Simulation summary

- reactant complex of the gas-phase oxidative addition Ru(chd)(CO)2 + NH3 → RuH(NH2)(chd)(CO)2, singlet; chd: 1,3-cyclohexadiene: r2SCAN-D4//ωB97X-D3(BJ) (remark: not checked against measurements) H − H(separated reactants) at 298 K -96.3 kJ/mol
- H2S adsorbed on a β-Si3N4(0001) surface terminated with 6.0 OH nm⁻² and 6.0 NH nm⁻², coverage 0.67 per nm², intact: r2SCAN+rVV10 (remark: the surface is metastable, as it has a lower form) Bader charge on the adsorbate (net, positive for electron loss) 0.03 e, adsorbate-induced shift of the vacuum level -0.04 eV
- rhombohedral LiNbO3 (No. 161), phosphorus atom occupying an oxygen lattice site: r²SCAN nearest-neighbor P-O distance (charge state +5) 1.51 Å, off-centre displacement of the P atom at charge +5 1.42 Å, nearest-neighbor P-O distance (charge state +3) 1.61 Å, off-centre displacement of the P atom at charge +3 1.40 Å, nearest-neighbor P-Nb distance (charge state -1) 2.22 Å, off-centre displacement of the P atom at charge -1 0.35 Å
- beta-Ga2O3 (C2/m), interstitial Cu, in the growth that favours it most, with chemical potentials relative to the elements of 0 eV for Cu: r2SCAN with HSE06 band edges (remark: a lower state may be missing; an unsure finite-size correction; not checked against measurements) defect formation energy of the +3 charge state for EF at the valence band edge -2.29 eV
- one added water molecule (whole or as two hydroxyls) in amorphous InGaZnO4 of low density (5.53 g/cm³), at a site beside a void where it rests at charge 0 as two hydroxyls, with O bonded to Ga at 1.87 Å, Zn at 1.94 Å, and O bonded to Zn at 2.02 Å, Zn at 2.02 Å, In at 2.42 Å: HISS (remark: a learned potential made the glass; not checked against measurements, and a related check on crystals missed; one site in one model) total energy of the two-hydroxyl configuration minus that of the molecular configuration 0.01 eV
- wz-Zn0.67Mg0.33O with a cation-site Sr concentration of 8.33%, stress-free, one quasi-random Zn28Mg16Sr4O48 cell, single domain: r²SCAN (remark: the same calculation in r2SCAN+rVV10 missed its lab check) d33 18.2 pm/V, d31 -8.0 pm/V, d15 -12.4 pm/V, d33,f with in-plane substrate clamping, along c 9.02 pm/V
- beta-Ga2O3 (C2/m) containing 3.2×10²¹ niobium atoms per cubic centimeter in place of 8.33% of its gallium atoms, periodic array of neutral dopants, site beside 6 O, at the undoped r2SCAN lattice, site symmetry m, no spin-orbit coupling: r²SCAN (remark: not checked against measurements; dopant states pin the Fermi level, so the carrier count is an estimate) mean energy of the fourth-lowest majority-spin Nb d level in the conduction band (above the valence band edge) 4.72 eV, bottom of the fourth-lowest majority-spin Nb d level in the conduction band (above the valence band edge) 4.68 eV, top of the fourth-lowest majority-spin Nb d level in the conduction band (above the valence band edge) 4.80 eV, filling of the fourth-lowest majority-spin Nb d level in the conduction band 0.0 %, share on Nb of the fourth-lowest majority-spin Nb d level in the conduction band 74 %
- 7-layer stack of BN in Ab Bc Ca Ab Bc Ca Ab stacking, sites lettered from the bottom, anions in capitals: r2SCAN+rVV10 in-plane lattice constant held at the single-layer value 2.498 Å, potential step (top vacuum minus bottom vacuum) 739.1 mV, out-of-plane dipole moment per unit area P_2D (positive upward) 6.544 pC/m
- α-Al2O3 (No. 167), fluorine atom occupying an oxygen lattice site complexed with a carbon atom occupying an aluminum lattice site, in its lowest form at each charge: HSE06 (remark: not checked against measurements) change in charged-state formation energy at EF = VBM, q = +2, hydrostatic ΔV/V = -1.5% 74 meV, change in charged-state formation energy at EF = VBM, q = +2, hydrostatic ΔV/V = +1.5% -87 meV, formation energy at -2% (001) biaxial strain relative to the unstrained crystal, charge state +2, Fermi level at the valence band maximum -5 meV, formation energy at +2% (001) biaxial strain relative to the unstrained crystal, charge state +2, Fermi level at the valence band maximum 330 meV, formation enthalpy change of the defect in charge state +2 with uniaxial loading along [100] to -1% strain, preferred orientation, Fermi energy at the valence-band edge -12 meV, formation enthalpy change of the defect in charge state +2 with uniaxial loading along [100] to +1% strain, preferred orientation, Fermi energy at the valence-band edge 52 meV
- ZrSi2 (Cmcm), Si on Zr's site: r²SCAN Ω_rel (supercell size: 216 sites) 1.5 Å^3, shortest defect–Si distance 2.41 Å, Si defect-atom offset from the site center, Δr 0.61 Å, QTAIM charge of the Si defect atom 0.05 e
- amorphous GaZnO_x (Ga/Zn = 5/1), O atom (neighbours Ga at 1.87 Å (which has 3 O), Ga at 2.05 Å (5 O), Zn at 2.11 Å (4 O), Ga at 2.16 Å (5 O); 2.61 Å from the defect) at an O vacancy (charge +1; the missing O was bonded to 2 Ga and 1 Zn; nearest metals Ga at 1.5 Å, Zn at 2.3 Å, Ga at 2.4 Å, Ga at 3.0 Å and Zn at 3.5 Å): HSE06 on r2SCAN geometries (remark: a learned potential made the glass; this form is never the stable one in HSE06) spin-up minus spin-down s-electron count in the atomic PAW sphere 0.006 electrons, p-projected spin density integrated over the atomic PAW sphere 0.060 electrons
- a free-standing (111) film of 6 cation layers cut from monoclinic (P21/c) HfO2, bare: one-shot HSE06 on r2SCAN+rVV10 orbitals and geometries (remark: not checked against measurements; the k-mesh can miss a band edge) mean IE of the two faces 7.93 eV, electron affinity referenced to the mean vacuum level of the two surfaces 2.24 eV, calculated band gap (counting any surface states) 5.69 eV
- 3C-SiC, rhodium atom occupying a carbon lattice site, charge +1, no free-carrier scattering, 1e20 defects/cm³: HSE06 (partly with r2SCAN force constants) + T-matrix and Boltzmann transport (remark: the same calculation in r2SCAN missed its lab check on dopants that give free carriers; may not be converged in the phonon mesh; from a small supercell, whose images affect the defect strongly) phonon thermal conductivity at 300 K with the defect's mass mismatch but unchanged force constants 210 W/(m·K)
- gas-phase ion-pair formation e⁻ + HfCpMe2 → HfMe2⁺ + Cp⁻ + e⁻: r2SCAN-D4//ωB97X-D3(BJ) (remark: not checked against measurements) minimum energy thermochemically required for the reaction at 0 K 8.96 eV
- interfacial Mn at coincident Cu(001)/TiN(001), one solute atom per 0.83 nm², matched at 13:9 surface cells, rotated by 33.7°, TiN strained by 1.5% and 1.5%: r²SCAN (remark: not checked against measurements; an idealized interface, with no sites tried inside the TiN) E_seg,FS (solute, bulk Cu substitutional site to TiN fracture surface, negative if bound) 1.83 eV
- 3R-stacked bilayer MoSe2 (AbA BcB), at +2% biaxial strain, sites lettered from the bottom, anions in capitals: rev-vdW-DF2 with spin-orbit coupling (remark: not checked against measurements) valence band edge Ev at the zone centre relative to the vacuum above the top surface -5.246 eV, layer-projected weight of the valence band maximum (VBM) on layer 1 from the bottom 46 %, layer-projected weight of the valence band maximum (VBM) on layer 2 from the bottom 54 %, vacuum-aligned CBM at K (top-side vacuum reference) -4.366 eV, layer 1 character of the conduction-band minimum (bottom layer = 1) 100 %, layer 2 character of the conduction-band minimum (bottom layer = 1) 0.00 %
- In-Ga-Zn oxide (amorphous, 2:1:1 metal atomic ratio), In atom (neighbours O at 2.10, 2.14, 2.17, 2.25, 2.25 and 2.33 Å; nearest metal Ga at 3.07 Å; 4.38 Å from the defect) at an O vacancy (charge +1; the missing O was bonded to 3 In and 1 Zn; nearest metals In at 1.4 Å, In at 2.5 Å, In at 2.6 Å, Zn at 2.6 Å and Zn at 3.6 Å): HSE06 on r2SCAN geometries (remark: not checked against measurements; a learned potential made the glass; it may ionize in a larger cell; this method's Ga and In couplings were 30 to 70% too small in two measured radicals; the isotropic part lacks core polarization; this form is never the stable one in HSE06) isotropic hyperfine interaction with the indium-115 nucleus 189 MHz, smallest-magnitude eigenvalue of the In-115 hyperfine matrix 186 MHz, principal ¹¹⁵In hyperfine coupling constant of intermediate magnitude 186 MHz, principal hyperfine parameter Aii of ¹¹⁵In (largest in magnitude) 195 MHz
- bare W(110), reaction HfCp2Me2 → Hf(C5H5)2Me* + Me* (HfCp2Me2 = bis(cyclopentadienyl)dimethylhafnium) at a full inhibitor layer of 3-hexyne (bound by hexyne → C6H9* + ½ H2; 3.4 per nm²), less one molecule per cell,, 1.48 nm² cell, gas at 10 Pa: transition-state theory on rev-vdW-DF2//r2SCAN+rVV10 (remark: not checked against measurements; from a constrained structure, not a true saddle; other bonds change too; the product can fall back, so it assumes a further step that takes 1 s; with estimated vibrations) log10(r_net / s⁻¹) per site at 150 °C, competing reactions neglected -27.3, log10(r_net / s⁻¹) per site at 250 °C, competing reactions neglected -23.2, log10(r_net / s⁻¹) per site at 350 °C, competing reactions neglected -21.9
- gas-phase dissociation Ni(CO)3(thf) → Ni(CO)3 + THF, thf: tetrahydrofuran: ωB97M-V//ωB97X-D3(BJ) (remark: not checked against measurements) bond strength (BDE, 0 K) 0.37 eV
- gaseous Al(CH3)2I: PBE0-D3(BJ) molecular dipole 2.19 D, highest occupied molecular orbital energy -7.33 eV, calculated E_LUMO − E_HOMO 6.35 eV, zero-point energy, E_ZPE 188.6 kJ/mol, entropy S°(T) at T = 298 K 368 J/(mol K)
- half-Heusler MgNiBi (F-43m): RPBE (remark: not checked against measurements) G/A (ballistic) across (001) 0.594 ×10¹⁵ S/m², G/A (ballistic) across (110) 0.594 ×10¹⁵ S/m², G/A (ballistic) across (111) 0.616 ×10¹⁵ S/m², mean ballistic G/A, averaged over all planes 0.602 ×10¹⁵ S/m²
- AlSb model cluster Al(OH)2(H2O)-SbH2 at the second intermediate of its aluminum–antimony bond cleavage by H3PO4 in aqueous medium, 3 further explicit waters, etchant at 1 mol/L, a path on which the metal first binds the new group; at this point: with the bond broken and a new group other than water on the metal: ωB97M-V/SMD//B3LYP-D4 Wiberg bond index (WBI) for the Al-Sb bond to the departing group 0.04, IAO net charge q(Al) of the central atom 1.60 e, partial charge on the leaving antimony from intrinsic atomic orbital analysis -0.43 e
- a-Al2O3 overlayer on an a-InGaZnO4 underlayer, interface 2: r²SCAN (remark: one small model of the interface; the same calculation in HSE06 missed its lab check) EV(a-InGaZnO4) − EV(a-Al2O3) -0.10 eV, ΔEC = EC(a-Al2O3) − EC(a-InGaZnO4) 2.96 eV
- the reaction Al(CH3CH(CH2)CH3)2(Cp)* → Al(CH3CH(CH2)CH3)2* + (Cp)* on Al-terminated Al3Ta(110): harmonic transition-state theory on RPBE//rev-vdW-DF2 (remark: the barrier may be too low, as DFT didn't follow the whole path) log10(k_rev/s⁻¹) at 300 °C, per site at unit coverages 3.5, log10 γ at 300 °C, γ = reaction probability per gas-surface collision -14.5